DFT results

| Crystal | Space group | experiment | Theory | Shear modulus [GPa] | Modulus of elasticity [GPa] |
|---|---|---|---|---|---|
| Li4LaP2 | R-3m | - | r2SCAN | 45 | 107 |
| NaSbTeO<sub>6</sub> | #163 | - | r2SCAN | 36 | 91 |
| Hf<sub>2</sub>Si | #140 | - | r2SCAN | 109 | 263 |
| Na<sub>3</sub>BS<sub>3</sub> | #15 | - | r²SCAN+rVV10 | 17 | 42 |
| Na<sub>2</sub>SnAs<sub>2</sub>S<sub>6</sub> | #147 | - | r²SCAN+rVV10 | 19 | 50 |
| LaMo<sub>2</sub>O<sub>6</sub> | #4 | - | r²SCAN+U | 46 | 124 |
| AgAsO<sub>2</sub> | #5 | - | r2SCAN | 17 | 45 |
| Zr<sub>8</sub>Bi | #139 | - | r2SCAN | 33 | 89 |
| GdCuO<sub>2</sub> | #166 | - | r²SCAN+U | 32 | 89 |
| Fe3Co | P4/mmm | - | r2SCAN | 108 | 273 |
| defect chalcopyrite CdGa2S4 | I-4 | - | r²SCAN+rVV10 | 23 | 60 |
| Mg<sub>2</sub>Sc<sub>3</sub>CrS<sub>8</sub> | #166 | - | r2SCAN | 30 | 79 |
| ordered Sr<sub>0.5</sub>Ca<sub>0.5</sub>P | #189 | - | r²SCAN+rVV10 | 34 | 84 |
| Li<sub>2</sub>Ca<sub>2</sub>P<sub>6</sub>O<sub>18</sub>·8H<sub>2</sub>O | #2 | - | r²SCAN+rVV10 | 21 | 55 |
| Ag<sub>2</sub>AlBSe<sub>4</sub> | #82 | - | r2SCAN | 18 | 49 |
| NdCoSi<sub>3</sub> | #107 | - | r2SCAN | 76.6 | 191 |
| Cd<sub>4</sub>MnTe<sub>5</sub> | #82 | - | r²SCAN+rVV10 | 13 | 36 |
| Ti2O3 | C2/c | Ti2O3 (R-3c): shear modulus = 94.5 GPa | r²SCAN+U | 72 | 191 |
| Tb<sub>5</sub>GeSi<sub>2</sub> | #140 | - | r2SCAN | 33.7 | 87 |
| MgAl<sub>2</sub>Ge<sub>2</sub> | #164 | - | r2SCAN | 38 | 96 |
| SrNiO<sub>3</sub> | #221 | - | r2SCAN | 71 | 186 |
| Ba3Sn2O7 | I4/mmm | - | r2SCAN | 69 | 174 |
| TiCrAs | #189 | - | r2SCAN | 74 | 183 |
| AgZn2AlS4 | I-42m | - | r2SCAN | 28 | 75 |